At the PBEsol ΔSCF on r2SCAN+rVV10 geometries level, a surface Al atom (bonded to 4 O, and to C of the adsorbate; 0.9 Å below the adsorbate-free surface's top heavy atom) beside reacted AlMe3 (split into C2H6Al (on Al and O) and CH3 (on Al)) on pristine surface of amorphous Al$_{2}$O$_{3}$ (adsorbed at an areal density of 0.90/nm²) (remark: its lab check passed, but had no case like this; one small patch, and a learned potential made the glass; other products may be lower) shows a binding energy offset of the aluminum 2p3/2 photoemission peak from the substrate's own peak of -0.36 eV.